DFT results

aluminum segregated at the Mo(110)∥TiN(001) coincidence interface, most stable site, one solute atom per 0.84 nm², matched at 12:10 surface cells, rotated by 26.2°, TiN strained by -1.9% and -4.1%
functional: r²SCAN
remark: an idealized interface, with no sites tried inside the TiN
distance from the Al solute to the nearest Mo atom: 2.62 Å
q_Bader of the Al solute: 1.08 e
Voronoi atomic volume of segregated Al: 16.0 Å3

Al at the Σ13 (510)[001] symmetric tilt grain boundary in bcc Mo, most stable site, one solute atom per 0.76 nm²
functional: r²SCAN
distance from the Al solute to the nearest Mo atom: 2.56 Å
q_Bader of the Al solute: 1.22 e
Voronoi atomic volume of segregated Al: 15.8 Å3